Calculated properties

monoclinic RuCoIrNiSi8 (P2/m, no. 10) was studied in PET-OMat-S (machine-learned potential), where its VRH shear modulus G equals 42.22 GPa, its Young's modulus (Voigt–Reuss–Hill average) equals 116.4 GPa and its maximum phonon frequency at Γ (simulation cell) equals 361.5 cm⁻¹.

Within PET-OMat-S (machine-learned potential), ScMn2S3 (Immm) is found to have a VRH shear modulus G of 44.45 GPa, a Young's modulus (Voigt–Reuss–Hill average) of 113.0 GPa, a maximum phonon frequency at Γ (simulation cell) of 301.2 cm⁻¹, an alloy formation enthalpy from the Fm-3m parent compounds ScS and MnS of -33.23 meV atom⁻¹, a ν (Hill average) of 0.271 and a polycrystalline P-wave velocity of 5.930 km s⁻¹.

Within SevenNet-0 (machine-learned potential), monoclinic cadmium zinc oxide CdZn4O5 (Cm, no. 8) is found to have a VRH shear modulus G of 32.67 GPa and a Young's modulus (Voigt–Reuss–Hill average) of 90.00 GPa.

tetragonal Cd4TeSe2S (P-42m, no. 111) was studied in Stillinger-Weber (force field), where its VRH shear modulus G equals 29.40 GPa, its Young's modulus (Voigt–Reuss–Hill average) equals 74.26 GPa, its stiffness matrix element C11 equals 84.05 GPa, its stiffness matrix element C12 equals 36.56 GPa, its stiffness matrix element C13 equals 36.20 GPa and its stiffness matrix element C33 equals 83.90 GPa.

Within MACE-MPA-0 (machine-learned potential), monoclinic ZrTi2VC2N2 (P2/m, no. 10) is found to have a VRH shear modulus G of 159.8 GPa, a Young's modulus (Voigt–Reuss–Hill average) of 399.8 GPa, a maximum phonon frequency at Γ (simulation cell) of 692.8 cm⁻¹ and an alloy formation enthalpy from the R-3m parent compounds Ti3VC2N2 and Zr3VC2N2 of 41.72 meV atom⁻¹.

monoclinic lanthanum yttrium tantalum oxide LaYTa2O8 (P2, no. 3) was studied in MACE-MPA-0 (machine-learned potential), where its VRH shear modulus G equals 57.47 GPa, its Young's modulus (Voigt–Reuss–Hill average) equals 149.9 GPa, its maximum phonon frequency at Γ (simulation cell) equals 762.5 cm⁻¹ and its alloy formation enthalpy from the P2/c parent compounds YTaO4 and LaTaO4 equals 10.05 meV atom⁻¹.

monoclinic SnSi5GeC5 (Cm, no. 8) was studied in PET-OMat-S (machine-learned potential), where its VRH shear modulus G equals 114.8 GPa, its Young's modulus (Voigt–Reuss–Hill average) equals 276.5 GPa, its maximum phonon frequency at Γ (simulation cell) equals 848.7 cm⁻¹, its alloy formation enthalpy from the Cm parent compounds SnSi5Ge6 and SnSi5C6 equals 217.6 meV atom⁻¹, its ν (Hill average) equals 0.204 and its Vickers hardness HV from an empirical formula equals 17.33 GPa.

Within SevenNet-0 (machine-learned potential), orthorhombic Hf-Zr-Al compound HfZrAl6 (Cmcm, no. 63) is found to have a VRH shear modulus G of 28.83 GPa, a Young's modulus (Voigt–Reuss–Hill average) of 79.03 GPa, a maximum phonon frequency at Γ (simulation cell) of 312.8 cm⁻¹, an alloy formation enthalpy from the Fmmm parent compounds ZrAl3 and HfAl3 of 0.117 meV atom⁻¹, a ν (Hill average) of 0.371 and a polycrystalline P-wave velocity of 5.208 km s⁻¹.

hexagonal hafnium zirconium arsenide HfZrAs2 (P-6m2, no. 187) was studied in MACE-MPA-0 (machine-learned potential), where its VRH shear modulus G equals 72.36 GPa, its Young's modulus (Voigt–Reuss–Hill average) equals 179.1 GPa, its stiffness matrix element C11 equals 177.7 GPa, its stiffness matrix element C12 equals 52.83 GPa, its stiffness matrix element C13 equals 95.02 GPa and its stiffness matrix element C33 equals 200.8 GPa.

Within MACE-MPA-0 (machine-learned potential), orthorhombic InGaAlAsSb2 (C222, no. 21) is found to have a VRH shear modulus G of 15.79 GPa, a Young's modulus (Voigt–Reuss–Hill average) of 42.81 GPa, a maximum phonon frequency at Γ (simulation cell) of 234.4 cm⁻¹, a ν (Hill average) of 0.356, a polycrystalline P-wave velocity of 3.393 km s⁻¹ and a polycrystalline shear wave velocity of 1.604 km s⁻¹.

Within PET-MAD-S 1.6 (machine-learned potential), Ga13C2 (R-3m) is found to have a VRH shear modulus G of 36.60 GPa, a Young's modulus (Voigt–Reuss–Hill average) of 93.48 GPa, a stiffness matrix element C11 of 120.5 GPa, a stiffness matrix element C12 of 42.64 GPa, a stiffness matrix element C13 of 41.05 GPa and a stiffness matrix element C33 of 139.2 GPa.

Within r2SCAN, trigonal lead metaantimonate (PbSb2O6) (P-31m, no. 162) is found to have a VRH shear modulus G of 48.48 GPa, a Young's modulus (Voigt–Reuss–Hill average) of 126.4 GPa, a stiffness matrix element C11 of 241.7 GPa, a stiffness matrix element C12 of 118.3 GPa, a stiffness matrix element C13 of 62.13 GPa and a stiffness matrix element C33 of 108.3 GPa.